Calculated properties

Compound  Space group  Functional  Electron effective mass [m_e]
CaLiP  P63/mmc, #194  DFT (PBEsol)  0.49